Simulation summary

Calculations on interstitial N at the coincidence interface of Pnma NiSi(010) with Ta-terminated WC-type TaN(0001) (most stable site, one solute atom per 1.42 nm², matched at 5:19 surface cells, rotated by 7.4°, TaN strained by 3.5% and -3%) with r2SCAN (remark: an idealized interface, with no sites tried inside the TaN) yield a site volume of the N solute from Voronoi tessellation of 10.6 Å^3.